First-principles data

| Compound | Space group | Theory | Remark | Result | measured |
|---|---|---|---|---|---|
| VAlNAs | P3m1 | MACE-MPA-0 (machine-learned potential) | doubtful: it relaxed to a cell whose proportions differ from the given one's by over 8% | C44 44.32 GPa; Hill-averaged Poisson ratio 0.357; polycrystalline longitudinal sound velocity 5.774 km s⁻¹; aggregate shear-wave velocity VS 2.726 km s⁻¹; ΘD (elastic) 365.9 K | - |
| CuRu3 | P4/mmm | SevenNet-l3i5 (machine-learned potential) | - | C44 142.9 GPa; Hill-averaged Poisson ratio 0.361; polycrystalline longitudinal sound velocity 6.041 km s⁻¹; aggregate shear-wave velocity VS 2.818 km s⁻¹; ΘD (elastic) 396.1 K | - |
| ScAlAs2 | P-4m2 | PET-MAD-S 1.6 (machine-learned potential) | - | C44 6.37 GPa; Hill-averaged Poisson ratio 0.413 | - |
| hexagonal diamond Si | - | PET-OMAD-S (machine-learned potential) | - | C44 41.03 GPa; Hill-averaged Poisson ratio 0.256; theoretical Vickers hardness (Hv, empirical model) 7.523 GPa; polycrystalline longitudinal sound velocity 8.077 km s⁻¹; aggregate shear-wave velocity VS 4.626 km s⁻¹; ΘD (elastic) 563.4 K | Si (Fd-3m): Poisson's ratio = 0.279, transverse speed of sound = 5.34 km/s; Si (cubic, Fd-3m): Knoop hardness = 11.28 GPa (298 K), longitudinal speed of sound = 8.98 km/s (0 K); Si (diamond, Fd-3m): Debye temperature = 650 K (0 K) |